DFT results

We ran GGA-PBEsol on tetragonal Pt₆FeMn (P4/mmm) and found that its DOS near E_F (about ±0.2 eV) is 0.832 states/eV per atom, its spin polarization P close to the Fermi level is 2.71 % and its maximum spin magnetic moment on a single atom is 3.760 Bohr magnetons.